First-principles data

At the WC level, lanthanum manganese iron silicide (La₄Mn₃FeSi₄) (Pmm2) (biaxially strained by +3% in the (001) plane) shows a net spin moment of 0.4 μB per atom.
According to GGA-PBEsol, MoReS2Se2 (P-6m2) has a net spin moment of 0.0 μB per atom.
According to GGA-PBEsol, Mn2Co2N (Cmmm) (+1.5% shear strain between [010] and [100]) has a net spin moment of 1.3 μB per atom.
According to GGA-PBE, intermetallic FePt₂Ni₄ (R3̄m) (-2.4% biaxial strain in (0001), no Poisson relaxation) has a net spin moment of 0.8 μB per atom.
According to GGA-PBE, intermetallic FeMo₂ (P3̄m1) (P3̄m1 configuration, 42% heteroatomic pairs) has a net spin moment of 0.7 μB per atom.
According to LDA, Mn2P2S3Se3 (Cm) (-1% biaxial strain in the (001) plane) has a net spin moment of 0.0 μB per atom.
At the r²SCAN level, magnesium manganese oxide (Mg₃Mn₂O₆) (R3̄c) shows a net spin moment of 0.2 μB per atom.
At the GGA-PBEsol level, intermetallic MnZn₃ (Cmmm) (remark: not the ground state) shows a net spin moment of 0.7 μB per atom.
At the GGA-PBE level, intermetallic CoCu (Cmmm) (at 6 gigapascals) shows a net spin moment of 0.8 μB per atom.
According to GGA-PBE, barium copper sulfide (Ba₂CuS₃) (P6̄) has a net spin moment of 0.2 μB per atom.
According to r²SCAN, nickel zirconium oxide (NiZrO₃) (R3̄) has a net spin moment of 0.0 μB per atom.
At the PBE+U level, sodium lithium manganese oxide (Na₄Li₂MnO₄) (P4₂/nmc) shows a net spin moment of 0.5 μB per atom.
At the WC level, intermetallic Fe₃Co₅ (Pmm2) shows a net spin moment of 2.1 μB per atom.
At the LDA level, MnI₂ (manganese diiodide) (C2/m) (uniaxially strained by +1.6% along [010], zero transverse strain) shows a net spin moment of 0.0 μB per atom.
According to GGA-PBE, ramsdellite manganese dioxide (Pnma) (biaxially strained by -1.5% in the (001) plane) has a net spin moment of 0.0 μB per atom.
At the GGA-PBE level, Mn3Co4Ge4 (Immm) shows a net spin moment of 1.1 μB per atom.
At the PBE+U level, Rb4Fe2O5 (C2/c) shows a net spin moment of 0.0 μB per atom.
According to GGA-PBEsol, VPtSSe3 (P3m1) (+3% shear strain between [1-100] and [0001]) has a net spin moment of 0.2 μB per atom.
At the r²SCAN level, intermetallic AlInMnNi (P4/mmm) shows a net spin moment of 0.8 μB per atom.
At the GGA-PBE level, Br10 K3 Mo2 O1 (I4/mmm) shows a net spin moment of 0.2 μB per atom.
According to PBE+U, F2 K2 Ni2 O3 (C2/m) has a net spin moment of 0.0 μB per atom.
At the PBE+U level, barium scandium manganese oxide (Ba₂ScMn₃O₇) (Pmmm) shows a net spin moment of 1.0 μB per atom.
According to GGA-PBEsol, intermetallic Fe₃Ni₂ (C2/m) (+2.4% biaxial strain in (100), no Poisson relaxation) has a net spin moment of 1.8 μB per atom. Experimentally, unstrained Fe0.6Ni0.4 (alloy, Fm-3m) has a saturation moment per atom of 1.82 μB.
At the GGA-PBE level, manganese tin telluride (MnSn₃Te₄) (Pm3̄m) shows a net spin moment of 0.0 μB per atom.